Simulation summary

Calculations on the gas-phase protolysis Sc(acac)3 + HCl → Sc(acac)2Cl + Hacac (Hacac: acetylacetone (enol), acac: acetylacetonate) with ωB97X-D3(BJ) yield a Sc-O distance (reacting bond in the first reactant) of 2.09 Å, a Sc-O Mayer bond order (reacting bond in the first reactant) of 0.92, a Hirshfeld charge on the Sc in the first reactant of 0.54 e, a H-Cl distance (reacting bond in the second reactant) of 1.28 Å and a H-Cl Mayer bond order (reacting bond in the second reactant) of 0.99.